Calculated properties

We ran r2SCAN+rVV10 on Tl4I3Cl in Cm and found that its mean electron mass is 0.38 electron masses.

We ran PBEsol on Y<sub>2</sub>CoAl<sub>3</sub> in Cm, No. 8 and found that its longitudinal speed of sound in a polycrystal is 5.423 km/s, its transverse speed of sound in a polycrystal is 2.812 km/s and its elastic Debye temperature is 349.5 K.

When MgBeZn2O4 in I-42m is calculated with SevenNet-l3i5 (machine-learned potential), the elastic constant C44 is 86.20 GPa, the Poisson's ratio (Hill average) is 0.327, the longitudinal speed of sound in a polycrystal is 6.997 km/s, the transverse speed of sound in a polycrystal is 3.545 km/s and the elastic Debye temperature is 536.0 K.

When RhCu<sub>2</sub>Zn<sub>3</sub> in P4/mmm, No. 123 is calculated with MACE-MPA-0 (machine-learned potential), the volume is 13.3 Å³ per atom.